Computed values

## In₂PSb (P3m1), neutral V_P center, simulation box of 36 atoms
DFT-LDA results
calculated E_LUMO − E_HOMO: 0.000 eV

## Mg₂CaSn₂S₅ (100) surface (I4/mmm), film thickness 8.0 Å
PET-MAD-S 1.6 (machine-learned potential) results
E_surf: 0.42 J/m^2

## Ge₂BiSb₃Se₈ (Cm)
r2SCAN meta-GGA results
remark: doubtful: the gap is so narrow that the bands may be inverted
hole effective mass mh* harmonically averaged over directions: 0.171 m_e

## HfZr₂S₆ (112̄0) surface (P3̄m1), film thickness 7.0 Å
GGA-PBE results
calculated smallest direct gap: 0.866 eV